| formula | space group | functional | phonon free energy at 50 K [meV atom⁻¹] | phonon free energy at 100 K [meV atom⁻¹] | phonon free energy at 200 K [meV atom⁻¹] | phonon free energy at 298 K [meV atom⁻¹] | phonon free energy at 600 K [meV atom⁻¹] | phonon free energy at 1000 K [meV atom⁻¹] |
|---|---|---|---|---|---|---|---|---|
| K2Mg(CO3)2 | R-3m | r2SCAN | 94 | 93 | 83 | 67 | -15 | -173 |
| TiNb3O6 | R-3 | r2SCAN+U | 68 | 68 | 61 | 47 | -31 | -190 |
| Pb(OH)Cl | Pnma | r2SCAN | 98 | 93 | 73 | 45 | -77 | -293 |
| Tl2GeS3 | P-1 | r2SCAN+rVV10 | 26 | 18 | -11 | -51 | -215 | -491 |